Simulation summary

According to PBEsol on HSE06 geometries, the complex formed by a substitutional Be impurity at the Si site and a substitutional vanadium impurity at the Si site in 4H-SiC [P6₃mc] (4H polytype, charge -2, spin 1/2, on the hexagonal site of Si and the quasi-cubic site of Si, about Cs symmetry, nucleus: V with 4 C at 1.85 to 2.09 Å, part of the defect and with the most spin) (remark: not checked against measurements) has a quadrupole coupling eQVzz/h of ⁵¹V of -5.01 MHz.